## C14 Laves phase DyTc2
DFT (r2SCAN) results
unscreened plasma frequency: 3.86 eV
√⟨v_F²⟩: 2.93 ×10⁵ m/s
ρλ: 11.7 ×10⁻¹⁶ Ω m²
smallest intraband plasma frequency: 3.46 eV
maximum plasma frequency: 4.04 eV
figure of merit ρλ along the optimal transport axis: 10.8 ×10⁻¹⁶ Ω m²

## Y2Cu2Zn (Immm)
DFT (r2SCAN) results
unscreened plasma frequency: 4.04 eV
√⟨v_F²⟩: 4.41 ×10⁵ m/s
ρλ: 14.6 ×10⁻¹⁶ Ω m²
smallest intraband plasma frequency: 3.42 eV
maximum plasma frequency: 4.46 eV
figure of merit ρλ along the optimal transport axis: 12.0 ×10⁻¹⁶ Ω m²

## Ce1 Cr1 N6 P2 (C2/c)
DFT (r2SCAN) results
unscreened plasma frequency: 0.74 eV
√⟨v_F²⟩: 1.09 ×10⁵ m/s
ρλ: 105 ×10⁻¹⁶ Ω m²
smallest intraband plasma frequency: 0.60 eV
maximum plasma frequency: 0.95 eV
figure of merit ρλ along the optimal transport axis: 69.2 ×10⁻¹⁶ Ω m²

## Fe1 Ga5 Rh6 (Cmmm)
DFT (r2SCAN) results
unscreened plasma frequency: 2.44 eV
√⟨v_F²⟩: 3.11 ×10⁵ m/s
ρλ: 29.3 ×10⁻¹⁶ Ω m²
smallest intraband plasma frequency: 1.89 eV
maximum plasma frequency: 2.91 eV
figure of merit ρλ along the optimal transport axis: 23.9 ×10⁻¹⁶ Ω m²

## Fe14 Ga1 Ge1 (Cmmm)
DFT (r2SCAN) results
unscreened plasma frequency: 4.75 eV
√⟨v_F²⟩: 4.50 ×10⁵ m/s
ρλ: 11.8 ×10⁻¹⁶ Ω m²
smallest intraband plasma frequency: 4.54 eV
maximum plasma frequency: 5.00 eV
figure of merit ρλ along the optimal transport axis: 10.1 ×10⁻¹⁶ Ω m²

## In1 Rh2 Zr2 (P4/mbm)
DFT (r2SCAN) results
unscreened plasma frequency: 3.96 eV
√⟨v_F²⟩: 4.40 ×10⁵ m/s
ρλ: 14.7 ×10⁻¹⁶ Ω m²
smallest intraband plasma frequency: 3.82 eV
maximum plasma frequency: 4.22 eV
figure of merit ρλ along the optimal transport axis: 14.5 ×10⁻¹⁶ Ω m²

## Ag7 Pt4 (Cm)
DFT (r2SCAN) results
unscreened plasma frequency: 4.93 eV
√⟨v_F²⟩: 6.44 ×10⁵ m/s
ρλ: 14.0 ×10⁻¹⁶ Ω m²
smallest intraband plasma frequency: 3.81 eV
maximum plasma frequency: 6.48 eV
figure of merit ρλ along the optimal transport axis: 8.06 ×10⁻¹⁶ Ω m²

## LaPd6Al (P4/mmm)
DFT (r2SCAN) results
unscreened plasma frequency: 3.11 eV
√⟨v_F²⟩: 3.90 ×10⁵ m/s
ρλ: 23.9 ×10⁻¹⁶ Ω m²
smallest intraband plasma frequency: 3.03 eV
maximum plasma frequency: 3.25 eV
figure of merit ρλ along the optimal transport axis: 22.4 ×10⁻¹⁶ Ω m²

## La2 Ni1 Rh1 (Fm-3m)
DFT (r2SCAN) results
unscreened plasma frequency: 4.95 eV
√⟨v_F²⟩: 6.33 ×10⁵ m/s
ρλ: 12.9 ×10⁻¹⁶ Ω m²

## La1 Mg6 Ni6 (Immm)
DFT (r2SCAN) results
unscreened plasma frequency: 3.11 eV
√⟨v_F²⟩: 3.64 ×10⁵ m/s
ρλ: 19.9 ×10⁻¹⁶ Ω m²
smallest intraband plasma frequency: 2.61 eV
maximum plasma frequency: 3.79 eV
figure of merit ρλ along the optimal transport axis: 14.5 ×10⁻¹⁶ Ω m²

## Dy3 Ga2 Ni6 (Im-3m)
DFT (r2SCAN) results
unscreened plasma frequency: 2.16 eV
√⟨v_F²⟩: 2.02 ×10⁵ m/s
ρλ: 24.2 ×10⁻¹⁶ Ω m²

## Au1 Mg2 Pd3 (Cmmm)
DFT (r2SCAN) results
unscreened plasma frequency: 6.00 eV
√⟨v_F²⟩: 9.49 ×10⁵ m/s
ρλ: 13.4 ×10⁻¹⁶ Ω m²
smallest intraband plasma frequency: 5.29 eV
maximum plasma frequency: 6.90 eV
figure of merit ρλ along the optimal transport axis: 10.7 ×10⁻¹⁶ Ω m²

## Fe1 Ru1 Ta1 Zr1 (P4mm)
DFT (r2SCAN) results
unscreened plasma frequency: 4.14 eV
√⟨v_F²⟩: 4.69 ×10⁵ m/s
ρλ: 14.4 ×10⁻¹⁶ Ω m²
smallest intraband plasma frequency: 4.09 eV
maximum plasma frequency: 4.16 eV
figure of merit ρλ along the optimal transport axis: 13.9 ×10⁻¹⁶ Ω m²

## Gd1 Sn4 Ti6 (R-3m)
DFT (r2SCAN) results
unscreened plasma frequency: 2.49 eV
√⟨v_F²⟩: 2.91 ×10⁵ m/s
ρλ: 25.0 ×10⁻¹⁶ Ω m²
smallest intraband plasma frequency: 1.84 eV
maximum plasma frequency: 2.76 eV
figure of merit ρλ along the optimal transport axis: 21.3 ×10⁻¹⁶ Ω m²

## Ca3 Co1 Ga3 Ge2 (P-62m)
DFT (r2SCAN) results
unscreened plasma frequency: 2.83 eV
√⟨v_F²⟩: 4.35 ×10⁵ m/s
ρλ: 30.7 ×10⁻¹⁶ Ω m²
smallest intraband plasma frequency: 2.27 eV
maximum plasma frequency: 3.07 eV
figure of merit ρλ along the optimal transport axis: 27.3 ×10⁻¹⁶ Ω m²

## Ta5Nb4Pd (P4/mmm)
DFT (r2SCAN) results
unscreened plasma frequency: 5.78 eV
√⟨v_F²⟩: 4.67 ×10⁵ m/s
ρλ: 7.36 ×10⁻¹⁶ Ω m²
smallest intraband plasma frequency: 4.39 eV
maximum plasma frequency: 6.36 eV
figure of merit ρλ along the optimal transport axis: 6.03 ×10⁻¹⁶ Ω m²